First-principles data

Task: estimate the PET-MAD-S 1.6 (machine-learned potential) result for tetragonal N$_2$TaZn (space group I4$_1$/amd).
Answer: single-crystal elastic constant C44 110.8 GPa, Poisson's ratio (Voigt–Reuss–Hill average) 0.280, v$_L$ (polycrystal) 6.442 km/s, aggregate shear-wave velocity V$_S$ 3.564 km/s and elastic-constant Debye temperature T$_D$ 546.2 K

Task: estimate the r2SCAN meta-GGA result for SrTiIrGa (space group F-43m).
Answer: single-crystal elastic constant C44 0.87 GPa, Poisson's ratio (Voigt–Reuss–Hill average) 0.465, v$_L$ (polycrystal) 3.724 km/s, aggregate shear-wave velocity V$_S$ 0.959 km/s and elastic-constant Debye temperature T$_D$ 124.2 K

Q: What does MACE-MPA-0 (machine-learned potential) give for tetragonal Br$_5$Cs$_4$Tl (space group I4)?
A: The single-crystal elastic constant C44 is 3.02 GPa, the Poisson's ratio (Voigt–Reuss–Hill average) is 0.288, the v$_L$ (polycrystal) is 1.999 km/s, the aggregate shear-wave velocity V$_S$ is 1.091 km/s and the elastic-constant Debye temperature T$_D$ is 99.74 K.

Q: What does PET-OMat-S (machine-learned potential) give for trigonal N$_3$RuZr$_2$ (space group P-3m1)?
A: The single-crystal elastic constant C44 is 157.9 GPa, the Poisson's ratio (Voigt–Reuss–Hill average) is 0.277, the v$_L$ (polycrystal) is 7.435 km/s, the aggregate shear-wave velocity V$_S$ is 4.130 km/s and the elastic-constant Debye temperature T$_D$ is 612.2 K.

Q: What does PET-OMat-S (machine-learned potential) give for tetragonal GaIr$_2$W (space group P4/mmm)?
A: The single-crystal elastic constant C44 is 105.2 GPa, the Poisson's ratio (Voigt–Reuss–Hill average) is 0.303, the v$_L$ (polycrystal) is 4.760 km/s, the aggregate shear-wave velocity V$_S$ is 2.528 km/s and the elastic-constant Debye temperature T$_D$ is 343.1 K.

Task: estimate the SevenNet-0 (machine-learned potential) result for hexagonal Cu$_3$Si$_2$Sr (space group P6/mmm).
Answer: single-crystal elastic constant C44 33.95 GPa, Poisson's ratio (Voigt–Reuss–Hill average) 0.368, v$_L$ (polycrystal) 5.079 km/s, aggregate shear-wave velocity V$_S$ 2.319 km/s and elastic-constant Debye temperature T$_D$ 306.8 K

Q: What does SevenNet-0 (machine-learned potential) give for Ca2Na2SeTeF2 (space group P4mm)?
A: The single-crystal elastic constant C44 is 1.54 GPa, the Poisson's ratio (Voigt–Reuss–Hill average) is 0.417, the v$_L$ (polycrystal) is 3.834 km/s, the aggregate shear-wave velocity V$_S$ is 1.447 km/s and the elastic-constant Debye temperature T$_D$ is 175.5 K.

Q: What does DFT (PBEsol) give for ScLiZnAl (space group F-43m)?
A: The single-crystal elastic constant C44 is 67.38 GPa, the Poisson's ratio (Voigt–Reuss–Hill average) is 0.225, the v$_L$ (polycrystal) is 6.079 km/s, the aggregate shear-wave velocity V$_S$ is 3.620 km/s and the elastic-constant Debye temperature T$_D$ is 475.7 K.

Q: What does DFT-LDA give for hexagonal HfS$_2$Te$_2$W (space group P-6m2)?
A: The single-crystal elastic constant C44 is 12.97 GPa and the Poisson's ratio (Voigt–Reuss–Hill average) is 0.269.

Task: estimate the PET-OMAD-S (machine-learned potential) result for tetragonal BaClKSe (space group P4/mmm).
Answer: single-crystal elastic constant C44 10.19 GPa, Poisson's ratio (Voigt–Reuss–Hill average) 0.272, v$_L$ (polycrystal) 3.766 km/s, aggregate shear-wave velocity V$_S$ 2.109 km/s and elastic-constant Debye temperature T$_D$ 216.8 K

Task: estimate the EAM (force field) result for hexagonal MoNi$_5$ (space group P-62m).
Answer: single-crystal elastic constant C44 36.05 GPa, Poisson's ratio (Voigt–Reuss–Hill average) 0.355, v$_L$ (polycrystal) 4.819 km/s, aggregate shear-wave velocity V$_S$ 2.287 km/s and elastic-constant Debye temperature T$_D$ 338.2 K

Task: estimate the HSE12s result for cubic NbNiSn (space group F-43m).
Answer: single-crystal elastic constant C44 73.25 GPa, Poisson's ratio (Voigt–Reuss–Hill average) 0.302, v$_L$ (polycrystal) 5.520 km/s, aggregate shear-wave velocity V$_S$ 2.941 km/s and elastic-constant Debye temperature T$_D$ 377.2 K

Q: What does PET-OMAD-S (machine-learned potential) give for rhombohedral Cd$_7$S$_2$Se$_3$Te$_2$ (space group R3m)?
A: The single-crystal elastic constant C44 is 11.54 GPa, the Poisson's ratio (Voigt–Reuss–Hill average) is 0.370, the v$_L$ (polycrystal) is 3.498 km/s, the aggregate shear-wave velocity V$_S$ is 1.588 km/s and the elastic-constant Debye temperature T$_D$ is 174.0 K.

Q: What does PET-OMat-S (machine-learned potential) give for rhombohedral GeSbSi$_6$ (space group R3)?
A: The single-crystal elastic constant C44 is 38.65 GPa, the Poisson's ratio (Voigt–Reuss–Hill average) is 0.283, the v$_L$ (polycrystal) is 5.375 km/s, the aggregate shear-wave velocity V$_S$ is 2.958 km/s and the elastic-constant Debye temperature T$_D$ is 358.9 K.

Q: What does PET-OMat-S (machine-learned potential) give for trigonal GePbSn (space group P3m1)?
A: The single-crystal elastic constant C44 is 12.04 GPa, the Poisson's ratio (Voigt–Reuss–Hill average) is 0.359, the v$_L$ (polycrystal) is 2.727 km/s, the aggregate shear-wave velocity V$_S$ is 1.279 km/s and the elastic-constant Debye temperature T$_D$ is 131.8 K.

Q: What does HSEsol+SOC give for cubic AlIrRhZn (space group F-43m)?
A: The single-crystal elastic constant C44 is 136.1 GPa, the Poisson's ratio (Voigt–Reuss–Hill average) is 0.278, the v$_L$ (polycrystal) is 5.723 km/s, the aggregate shear-wave velocity V$_S$ is 3.176 km/s and the elastic-constant Debye temperature T$_D$ is 447.8 K.

Q: What does MACE-MPA-0 (machine-learned potential) give for tetragonal Au$_2$CuV (space group I-4m2) (remark: not the ground state)?
A: The single-crystal elastic constant C44 is 59.39 GPa, the Poisson's ratio (Voigt–Reuss–Hill average) is 0.359, the v$_L$ (polycrystal) is 3.740 km/s, the aggregate shear-wave velocity V$_S$ is 1.754 km/s and the elastic-constant Debye temperature T$_D$ is 234.9 K.

Q: What does PET-OMat-S (machine-learned potential) give for YPtGe3 (space group I4mm)?
A: The single-crystal elastic constant C44 is 10.77 GPa, the Poisson's ratio (Voigt–Reuss–Hill average) is 0.406, the v$_L$ (polycrystal) is 3.773 km/s, the aggregate shear-wave velocity V$_S$ is 1.498 km/s and the elastic-constant Debye temperature T$_D$ is 186.5 K.

Q: What does PET-MAD-S 1.6 (machine-learned potential) give for rhombohedral RaSe$_2$Sr (space group R-3m)?
A: The single-crystal elastic constant C44 is 32.11 GPa, the Poisson's ratio (Voigt–Reuss–Hill average) is 0.232, the v$_L$ (polycrystal) is 3.574 km/s, the aggregate shear-wave velocity V$_S$ is 2.111 km/s and the elastic-constant Debye temperature T$_D$ is 212.3 K.

Q: What does PET-OMAD-S (machine-learned potential) give for trigonal Cd$_3$HgS$_3$Te (space group P3m1)?
A: The single-crystal elastic constant C44 is 12.08 GPa, the Poisson's ratio (Voigt–Reuss–Hill average) is 0.375, the v$_L$ (polycrystal) is 3.520 km/s, the aggregate shear-wave velocity V$_S$ is 1.575 km/s and the elastic-constant Debye temperature T$_D$ is 176.2 K.

Q: What does DFT (PBEsol) give for Fe7Pt (space group Im-3m)?
A: The single-crystal elastic constant C44 is 132.9 GPa, the highest spin magnetic moment among all atomic sites is 2.684 Bohr magnetons, the Poisson's ratio (Voigt–Reuss–Hill average) is 0.299, the v$_L$ (polycrystal) is 5.658 km/s, the aggregate shear-wave velocity V$_S$ is 3.027 km/s and the elastic-constant Debye temperature T$_D$ is 440.8 K.

Q: What does SevenNet-0 (machine-learned potential) give for trigonal Ni$_2$TiWZn$_2$ (space group P-3m1)?
A: The single-crystal elastic constant C44 is 34.01 GPa, the Poisson's ratio (Voigt–Reuss–Hill average) is 0.405, the v$_L$ (polycrystal) is 4.587 km/s, the aggregate shear-wave velocity V$_S$ is 1.833 km/s and the elastic-constant Debye temperature T$_D$ is 259.7 K.

Task: estimate the EAM (force field) result for tetragonal Ta$_2$TiW$_3$ (space group P4/mmm).
Answer: single-crystal elastic constant C44 120.7 GPa, Poisson's ratio (Voigt–Reuss–Hill average) 0.306, v$_L$ (polycrystal) 4.770 km/s, aggregate shear-wave velocity V$_S$ 2.520 km/s and elastic-constant Debye temperature T$_D$ 327.9 K

Task: estimate the PET-OMAD-S (machine-learned potential) result for rhombohedral Ge$_2$La$_2$Te (space group R-3m).
Answer: single-crystal elastic constant C44 38.16 GPa, Poisson's ratio (Voigt–Reuss–Hill average) 0.374, v$_L$ (polycrystal) 3.442 km/s, aggregate shear-wave velocity V$_S$ 1.542 km/s and elastic-constant Debye temperature T$_D$ 172.0 K

Task: estimate the MACE-MPA-0 (machine-learned potential) result for tetragonal NiY$_2$Zn (space group P4/mmm).
Answer: single-crystal elastic constant C44 28.10 GPa, Poisson's ratio (Voigt–Reuss–Hill average) 0.315, v$_L$ (polycrystal) 4.188 km/s, aggregate shear-wave velocity V$_S$ 2.178 km/s and elastic-constant Debye temperature T$_D$ 262.4 K

Task: estimate the SevenNet-0 (machine-learned potential) result for hexagonal AgCsTe (space group P6$_3$/mmc).
Answer: single-crystal elastic constant C44 5.07 GPa, Poisson's ratio (Voigt–Reuss–Hill average) 0.292, v$_L$ (polycrystal) 2.323 km/s, aggregate shear-wave velocity V$_S$ 1.259 km/s and elastic-constant Debye temperature T$_D$ 122.5 K

Task: estimate the MACE-MPA-0 (machine-learned potential) result for rhombohedral AlIn$_3$N$_7$Sc$_3$ (space group R3m).
Answer: single-crystal elastic constant C44 102.6 GPa, Poisson's ratio (Voigt–Reuss–Hill average) 0.246, v$_L$ (polycrystal) 7.410 km/s, aggregate shear-wave velocity V$_S$ 4.303 km/s and elastic-constant Debye temperature T$_D$ 625.9 K

Task: estimate the PET-OMAD-S (machine-learned potential) result for tetragonal Ag$_2$CuPt$_5$ (space group I4/mmm).
Answer: single-crystal elastic constant C44 81.53 GPa, Poisson's ratio (Voigt–Reuss–Hill average) 0.357, v$_L$ (polycrystal) 4.112 km/s, aggregate shear-wave velocity V$_S$ 1.938 km/s and elastic-constant Debye temperature T$_D$ 263.9 K

Task: estimate the PET-OMAD-S (machine-learned potential) result for Nb2Mo (space group I4/mmm).
Answer: single-crystal elastic constant C44 41.53 GPa, Poisson's ratio (Voigt–Reuss–Hill average) 0.365, v$_L$ (polycrystal) 5.189 km/s, aggregate shear-wave velocity V$_S$ 2.396 km/s and elastic-constant Debye temperature T$_D$ 314.1 K

Task: estimate the PET-OMat-S (machine-learned potential) result for tetragonal HfInPtRh (space group I-4m2).
Answer: single-crystal elastic constant C44 76.65 GPa, Poisson's ratio (Voigt–Reuss–Hill average) 0.330, v$_L$ (polycrystal) 4.273 km/s, aggregate shear-wave velocity V$_S$ 2.154 km/s and elastic-constant Debye temperature T$_D$ 277.6 K

Q: What does MACE-MPA-0 (machine-learned potential) give for GaAl5N5P (space group P3m1)?
A: The single-crystal elastic constant C44 is 71.78 GPa, the Poisson's ratio (Voigt–Reuss–Hill average) is 0.280, the empirical-model Hv is 11.67 GPa, the v$_L$ (polycrystal) is 8.468 km/s, the aggregate shear-wave velocity V$_S$ is 4.680 km/s and the elastic-constant Debye temperature T$_D$ is 678.3 K.

Q: What does PET-OMAD-S (machine-learned potential) give for Sn4Si3C (space group P3m1)?
A: The single-crystal elastic constant C44 is 25.08 GPa, the Poisson's ratio (Voigt–Reuss–Hill average) is 0.297, the empirical-model Hv is 4.740 GPa, the v$_L$ (polycrystal) is 4.689 km/s, the aggregate shear-wave velocity V$_S$ is 2.520 km/s and the elastic-constant Debye temperature T$_D$ is 290.5 K.